First-principles data

Crystal & Space group & Theory & Energy of formation [eV per atom] \\
\hline
ordered AlTeCl0.5Br0.5 & Cm & RPA@r2SCAN & -1.06 \\
OsCuAl & P4/nmm & DFT (r2SCAN) & -0.22 \\